Computed values

* fluorine interstitial defect in a-In-Zn-O, In/Zn = 1/2, mean over sites, Fermi level at the conduction band minimum, against ½F2: DD-PBE0 (remark: a learned potential made the glass; not checked against measurements) ΔE_f (charge -1) -3.21 eV
* HfO2 in the polar orthorhombic Pca2_1 structure with Al replacing 6.25% of the cations and O vacancies on 1.56% (compensating) and 1.56% (uncompensated) of the O sites, mechanically free, single Hf30Al2O62 SQS, monodomain, long axis as 1, polarization as 3, sign of P taken from the fluorite reference: r2SCAN+rVV10 (remark: not checked against measurements) C44 79 GPa, C55 69 GPa, C66 117 GPa
* hydroxylated monoclinic ZrO2(-111), with 4.5 bridging OH per nm², reaction MoCl5 → MoCl4* + Cl* at a full inhibitor layer of butylphosphonic acid (bound by BuPO3H2 + OH* → PC4H10O3* + H2O; 4.5 per nm²), less one molecule per cell,, 1.33 nm² cell: optB88-vdW//r2SCAN+rVV10 (remark: not checked against measurements; a product has no bond to the surface, and might desorb; a surface atom is drawn up, over an unknown barrier; the reference layer relaxed to a lower form) final-state energy with products adsorbed, relative to reactants at infinite separation -1.66 eV
* SiO2 on (001) silicon, O atom (bonded to 2 Si at 1.62 Å with an angle of 132°; 3.8 Å from the defect's centre; 3.0 Å into the amorphous SiO2 from the interface) at a Si dangling bond (backed by three Si, a model of the Pb1 centre) with added Cl (charge 0; at the interface) in a stack: PBEsol ΔSCF on HSE06 geometries (remark: atoms' shifts narrowly missed their lab check; one small model of the interface) ΔBE(O 1s) vs. the interior mean of defect-free amorphous SiO2 -0.34 eV, initial-state component of the O 1s binding-energy shift, referenced to the average peak position inside the pristine a-SiO2 -0.10 eV, screening contribution to the O 1s binding-energy shift with respect to the average inside the a-SiO2 without the defect -0.24 eV
* Nb_Zr in free-standing monolayer β-ZrNCl: r2SCAN+rVV10 + spin-orbit coupling (remark: a shallow level, mostly set by the cell's size; depends on the cell's size; such values missed their lab check) donor level (0/1+) above E_v 1.82 eV, donor level (0/1+) below E_c 0.37 eV, ε(+1/0) vs. vacuum -5.13 eV
* N-for-O substitution in a metal-insulator-metal structure (W(001) electrodes, orthorhombic Hf0.5Zr0.5O2), 1.9 Å from the outermost electrode layer at interface 1, site with 2 Hf + 1 W nearest neighbours, areal density 7.5×10¹³ cm⁻²: PBEsol (remark: one site in one model; not checked against measurements) E_form (E_F = electrode Fermi level, μ referenced to molecular N2 and O2) 2.64 eV
* clean (110) surface of tungsten, reaction C6H6 → C6H5* + H* (by C-H scission), 1.13 nm² supercell: r2SCAN+rVV10 (remark: not checked against measurements) final-state energy with products adsorbed, relative to reactants at infinite separation -3.08 eV
* P21/c monoclinic Hf0.5Zr0.5O2 with cation-site Gd (3.12%) and anion-site F (1.56%), 0 GPa, Zr16Hf15GdO63F quasirandom supercell, single configuration: r2SCAN+rVV10 Gd effective coordination number 6.9, average bond length of Gd 2.269 Å, Hf effective coordination number 6.7, average bond length of Hf 2.129 Å, Zr effective coordination number 6.7, average bond length of Zr 2.142 Å
* amorphous InGaZnO4 quenched at 270 K/ps, Zn atom (neighbours O at 1.95, 2.01 and 2.04 Å; H at 1.59 Å; nearest metal Zn at 2.71 Å; 1.59 Å from the defect) at interstitial H (charge -1; as H on metal; nearest metals Zn at 1.6 Å, Zn at 2.0 Å, In at 2.7 Å, Ga at 2.8 Å and Zn at 3.1 Å): r2SCAN ΔSCF (remark: not checked against measurements; a learned potential made the glass; usually not the lowest form at this charge; includes a lasting rearrangement of the glass; without the cell's charged background, about 0.2 eV higher per unit of positive charge) E_B(Zn 2p) − ⟨E_B(Zn 2p, defect-free film)⟩ -0.16 eV
* Si, native Si interstitial (Si_{i}), defect charge 0, Cs symmetry, near-C2v geometry: HSE06 at r2SCAN's lattice (remark: the structure may be metastable in r2SCAN) mean separation of the defect's silicon atom from 2 neighbouring silicon atoms in a cell of 64 lattice sites sampled at one k-point 2.348 Å
* MgCu2-type BaPd2, r2SCAN lattice parameters and atomic positions: HSE06 v_F (Fermi-surface average) 4.86 ×10⁵ m/s
* clean (0001) surface of cobalt, reaction Ti(NMe2)4 → Ti(NMe2)3* + NMe2* (Ti(NMe2)4 = tetrakis(dimethylamido)titanium), 10 Pa gas pressure, 0.84 nm² cell: transition-state theory on optB88-vdW//r2SCAN+rVV10 (remark: r2SCAN+rVV10 missed its lab check on sticking probabilities; crowded by its periodic images; the product can fall back, so it assumes a further step that takes 1 s; the saddle may be that of another motion) log10 of the site-normalized net reaction rate in s⁻¹ at 150 °C, with competing channels neglected 0.2, log10 of the site-normalized net reaction rate in s⁻¹ at 250 °C, with competing channels neglected -0.4, log10 of the site-normalized net reaction rate in s⁻¹ at 350 °C, with competing channels neglected -3.2, log10 of the site-normalized net reaction rate in s⁻¹ at 450 °C, with competing channels neglected -5.3
* dissociation of SiI2OC(CH3)(CHC(CH3)(O))* into acac* and SiI2* on Si-terminated NiSi2(111), acac: acetylacetonate: rev-vdW-DF2 (remark: a reactant or product has no intact minimum; further bonds break past the saddle) stretched O-Si bond length in the TS geometry (bond breaking) 2.17 Å, rigid-slab imaginary frequency at the first-order saddle point, given as a positive number 82 1/cm, q_ads(TS), net Bader charge -1.23 e, zero-point energy correction to the forward activation energy -0.07 eV
* baddeleyite-type HfO2, native Hf interstitial (Hf_{i}), lowest-energy configuration for each charge state: r2SCAN (remark: a doubtful state; not checked against measurements) transition level (3+/4+) above E_v 2.48 eV, pressure coefficient of ε(+4/+3) − E_V -10 meV/GPa, d[E_C − ε(+4/+3)]/dP 16 meV/GPa
* aqueous conversion of [Co(SO4)(H2O)5]⁺ (octahedral, singlet, ligand bound by 1 sulfuryl O) to [Co(SO4)(H2O)4]⁺ (octahedral, singlet, ligand bound by 2 sulfuryl O), balanced by liquid water; ligand, in any protonation state: sulfate: ωB97M-V/SMD//B3LYP-D4 with 12 explicit outer waters and a learned potential's vibrations (remark: not checked against measurements; unsure by about 10 kJ/mol) standard ΔG at 25 °C 26.0 kJ mol⁻¹
* clean (0001) surface of ruthenium, MoCl5 adsorbed on a full inhibitor layer of trimethoxy(propyl)silane (bound by Si(nPr)(OMe)3 → SiC6H15O3* + ½ H2; 1.9 per nm²), 10 Pa gas pressure, 1.57 nm² cell: transition-state theory on optB88-vdW//r2SCAN+rVV10 (remark: not checked against measurements; its electronic state is in doubt; the inhibitors move aside, over an unknown barrier; with estimated vibrations) log10(θ) at adsorption-desorption equilibrium for the intact molecule, 400 °C, reactions ignored 0.0
* aqueous half-reaction [V(OH)(H2O)5]²⁺ + H⁺ + e⁻ ⇌ [V(H2O)6]²⁺: r2SCAN-D4/SMD//B3LYP-D4 with no outer waters (remark: the same calculation in ωB97M-V/SMD missed its lab check; the method's mean absolute error on like measurements is 0.26 V) E° vs SHE -0.08 V
* CaPdSi (P21/c), r2SCAN structure, axes b < a < c: r2SCAN resistivity scaling figure of merit ρλ (constant-λ approximation, from orientation-averaged σ) 26.3 ×10⁻¹⁶ Ω m²
* the reaction I2* → 2 I* on Si-terminated TaSi2(10-12): harmonic transition-state theory on rev-vdW-DF2 (remark: this method missed its lab check on barriers; the surface itself rearranges; the saddle is mainly another motion than the bond's breaking) log₁₀(k_−1/s⁻¹), reverse step, per site with θ = 1 for each reacting adsorbate, T = 300 °C -10.0
* iPr-amd adsorbed on Ni-terminated δ-Ni2Si(100) (axes b < a < c), iPr-amd: N,N'-diisopropylacetamidinate: r2SCAN+rVV10//rev-vdW-DF2 (remark: the same calculation in rev-vdW-DF2 missed its lab check) formation energy relative to CH4(g), NH3(g) and H2(g) 5.69 eV
* PtAl2 (Fm-3m), interstitial O, most stable site, O next to 2 Al and 1 Pt, O taken from O2 gas: r2SCAN+rVV10 on rescaled r2SCAN geometries (remark: not checked against measurements; a lower, broken-up form of the interstitial isn't counted) solution energy E_sol excluding zero-point energy -1.77 eV, energy of dissolution (r2SCAN ZPVE included) -1.74 eV
* the gas-phase reaction CoCp(CO)(PEt3) → CoCp(PEt3) + CO: ωB97M-V//PBE0-D3(BJ) (remark: this method missed its lab check; the functionals disagree widely) bond dissociation enthalpy (BDE) at 298 K 116.1 kJ mol⁻¹, ΔG (298 K, 1 bar) 60 kJ mol⁻¹, ΔG (500 K, 1 bar) 22 kJ mol⁻¹, ΔG (700 K, 1 bar) -16 kJ mol⁻¹
* coincidence interface of W(001) with TiN(001), surface cell ratio 8:9, misorientation 45°, ε1 = -0.2% and ε2 = -0.2% in TiN: RPBE (remark: not checked against measurements; an idealized interface; a lower structure may exist) W_cl inside W (interfacial W layer stays attached) 4.85 J m⁻²
* a-In-Zn-O (cation ratio In:Zn = 1:3), O atom (bonded to 1 In and 3 Zn; 3.04 Å from the defect) at interstitial H (charge -1; as a hydroxyl; nearest metals Zn at 2.2 Å, Zn at 2.4 Å, Zn at 2.4 Å, Zn at 2.4 Å and Zn at 2.4 Å): LAK on r2SCAN geometries (remark: such values missed their lab check; a learned potential made the glass; it may ionize in a larger cell; metals trap two of the electrons, and in HSE06 such forms are almost never as stable as charge +1) NQCC C_Q for ¹⁷O 1.46 MHz
* gaseous Sn(CH2SiMe3)Cl3, name: trichloro(trimethylsilylmethyl)tin: ωB97X-D3(BJ) Sn Hirshfeld charge 0.55 e, Hirshfeld charge on the trimethylsilylmethyl ligand 0.01 e, partial charge per Cl atom (Hirshfeld) -0.19 e
* bcc Mo(111) with one adsorbed Cl atom per cell, 155 Å² surface cell: r2SCAN (remark: not checked against measurements) k∥-conserving fraction of electron reflection 0.89, electron interband reflection coefficient 0.47
* amorphous SiO2 with 4.1 OH per nm², Ru atom (in a molecule with no bond to the surface; bonded to 10 C) of intact adsorbed RuCp2, coverage 0.69 per nm²: HSE06 ΔSCF on r2SCAN+rVV10 geometries (remark: its lab check passed, but had no case like this; one small patch, and a learned potential made the glass; the surface is metastable, as it has a lower form; its calibration, in a metal, may not carry over; less sure for a transition metal in a compound) Ru 3d5/2 XPS binding energy referred to the vacuum level of the surface before adsorption and calibrated to a single measured peak 286.02 eV
* GaN, Ge–F defect pair (Ge_{Ga}–F_{i}), lowest-energy configuration for each charge state: DD-r2SCAN (remark: the pair may not be bound; not checked against measurements) lowest of the three principal elastic dipole components, charge +2, Fermi level pinned to the VBM (positive = lattice dilation) 10.8 eV, second-largest principal value of the elastic dipole tensor P_ij at q = +2 with the Fermi level at the valence band edge (positive sign for expansion) 13.3 eV, elastic dipole tensor, max. principal value (q = +2, E_F at VBM, > 0 for expansion) 20.2 eV
* 3-layer stack of MoSi2N4 in AbBcBbA CaAbAaC AcCbCcA stacking, stacking order: bottom → top, anions: uppercase: LDA (remark: not checked against measurements; the LDA lacks long-range dispersion) interlayer binding energy E_b per interface 10.51 meV Å⁻²
* pristine aluminum (111) substrate, Cl atom (bonded to Al of the surface; Cl-surface Al 2.18 Å) of the adsorbed product of the step MoO2Cl* → MoO2* + Cl* (earlier: MoO2Cl2 dissociates at its bond to Cl), adsorbed at a surface density of 0.91 × 10¹⁴ per cm²: r2SCAN on r2SCAN+rVV10 geometries (remark: the product may have lower forms) Bader atomic charge q(Cl) in the electronic ground state -0.83 e, Cl Bader charge (core-hole state, incl. hole charge) -0.10 e, change in adsorbate Bader electron population from the ground state to the core-hole state (overestimates electron transfer) 0.31
* HfCp2Me2 adsorbed on Si0.5Ge0.5(100)-(2×1), with one H on each dimer atom, non-dissociative adsorption, θ = 0.82 nm⁻²: ωB97M-V//r2SCAN+rVV10 (remark: not checked against measurements; one random arrangement of the alloy) E_slab+ads − E_slab − E_ads,free -0.71 eV
* non-crystalline Al2O3 with 7.2 surface OH groups per square nanometer, reaction SiMe2(tBu)(NMe2) → SiMe2(tBu)* + NMe2* (SiMe2(tBu)(NMe2) = (tert-butyl)(dimethylamino)dimethylsilane), 1.11 nm² supercell: r2SCAN+rVV10 (remark: one patch of a glass that a learned potential made; other bonds change too; the slab has a lower form) Bader charge on the reacting Al atom in the transition state 2.58 e, Bader charge on the reacting O atom in the transition state -1.45 e, Bader charge on the reacting Si atom in the transition state 2.80 e, Bader charge on the reacting N atom in the transition state -1.33 e